## cubic ordered AlSb₀.₇₅As₀.₂₅ (#215), ruthenium at the aluminum position (Ru_Al), an ordered alloy
DD-RSH-CAM results
dNN(Ru–As) at q = +1: 2.40 Å
Ru displacement from the ideal lattice site, charge state +1: 0.09 Å
dNN(Ru–As) at q = 0: 2.46 Å
Ru displacement from the ideal lattice site, charge state 0: 0.15 Å
dNN(Ru–As) at q = -1: 2.49 Å
Ru displacement from the ideal lattice site, charge state -1: 0.09 Å